[r2SCAN+rVV10] Na3Bi2NpTe6 (C2/m): mean atomic volume = 32.5 Å^3/atom
[r2SCAN+U] Cu2MnO4 (I41/amd) (remark: elastically unstable): stiffness matrix element C11 = 239 GPa, stiffness matrix element C12 = 65.8 GPa, stiffness matrix element C13 = 47.9 GPa, stiffness matrix element C33 = 65.2 GPa, stiffness matrix element C44 = 23.8 GPa, stiffness matrix element C66 = -3.9 GPa